Compound & Symmetry & observed & Functional & Remark & Result \\
\hline
NaSe2Tl & R-3m & - & r²SCAN & - & high-frequency dielectric constant ε_∞ 8.92; frequency of the lowest-lying optical mode 51 cm-1; highest phonon frequency at Γ with the non-analytical term correction 199 cm-1; average Tl BEC 3.68 e; largest principal refractive index 3.19 \\
BiHg3Pb & I4mm & - & r2SCAN+rVV10 & - & net magnetization 0.0 μB/atom \\
Sr(N3)2 & Fddd & density 2.73 g/cm³ & r²SCAN & - & theoretical density 2.73 g/cc; energy relative to competing phases 60 meV atom⁻¹; cohesive energy 4.59 eV per atom \\
LiN2NaO6 & Pc & - & r²SCAN & without LO-TO splitting & maximum zone-center phonon frequency (no LO-TO splitting) 1466 cm-1 \\
As2OsPdSe2 & P21 & - & r2SCAN, of the electrons alone, at long wavelengths & - & index of refraction 5.230; Δn 0.362 \\
aluminium oxide & P-3m1 & Al2O3 (corundum, R-3c): cohesive energy 731 kcal/mol; Al2O3 (phase not stated): density 3.97 g/cm³ (fibre) & r2SCAN+rVV10 & - & theoretical density 3.59 g/cc; energy relative to competing phases 236 meV atom⁻¹; cohesive energy 6.34 eV per atom \\
N3NaTi2 & P-3m1 & - & PBEsol & - & calculated band-gap energy 1.1 eV \\
CaGa2H2Sb & P1 & - & r²SCAN & - & formation energy per atom -0.4 eV per atom \\
B2Rh3Sc & P-62m & - & r²SCAN & - & net magnetization 0.0 μB/atom \\
P3SSn4 & Pm-3m & - & PBEsol & - & net magnetization 0.0 μB/atom \\
CuHfSn & P63mc & - & r²SCAN & - & net magnetization 0.0 μB/atom \\
tellurium(II) bromide & Cmcm & - & HSE06 & - & calculated minimum direct band gap 0.86 eV \\